First-principles data

1. Cu<sub>2</sub>CrScO<sub>4</sub> (P2/m), using the Cu<sub>2</sub>CrGaO<sub>4</sub> cell parameters: PET-OMat-S (machine-learned potential) maximum zone-centre phonon frequency ω<sub>max</sub> of the modelled cell 762.0 cm⁻¹
2. Ta<sub>2</sub>O<sub>5</sub> (Pmmn), +1% uniaxial strain parallel to [001]: r2SCAN maximum zone-centre phonon frequency ω<sub>max</sub> of the modelled cell 1003 cm⁻¹, strain energy 1.331 meV/atom, σ (uniaxial, tension positive) 2.948 GPa
3. MgCdIn (F-43m): PET-OMat-S (machine-learned potential) maximum zone-centre phonon frequency ω<sub>max</sub> of the modelled cell 183.2 cm⁻¹
4. AlGaS<sub>2</sub>Te (Cc): r2SCAN maximum zone-centre phonon frequency ω<sub>max</sub> of the modelled cell 443.7 cm⁻¹, formation energy referenced to the I41md phases of Ga<sub>2</sub>S<sub>2</sub>Te and Al<sub>2</sub>S<sub>2</sub>Te 0.692 meV/atom
5. HfTiS<sub>4</sub> (P2/m): HSE06+D3 maximum zone-centre phonon frequency ω<sub>max</sub> of the modelled cell 385.5 cm⁻¹
6. Ba<sub>2</sub>SrCu<sub>6</sub>Al<sub>3</sub> (C2/m): HSE06 maximum zone-centre phonon frequency ω<sub>max</sub> of the modelled cell 297.7 cm⁻¹, formation energy referenced to the R-3m phases of BaCu<sub>2</sub>Al and SrCu<sub>2</sub>Al 2.395 meV/atom
7. Ba3As2 (P-3m1): MACE-MPA-0 (machine-learned potential) (remark: doubtful: it relaxed to a cell whose proportions differ from the given one's by over 8%) maximum zone-centre phonon frequency ω<sub>max</sub> of the modelled cell 125.2 cm⁻¹
8. Ge<sub>2</sub>PtSe<sub>2</sub>S<sub>4</sub> (Cm): rVV10 maximum zone-centre phonon frequency ω<sub>max</sub> of the modelled cell 323.3 cm⁻¹, formation energy referenced to the C2/m phases of Ge<sub>2</sub>PtS<sub>6</sub> and Ge<sub>2</sub>PtSe<sub>6</sub> 13.32 meV/atom, direction-averaged hole mass m<sub>h</sub> (harmonic mean) 0.565 m_e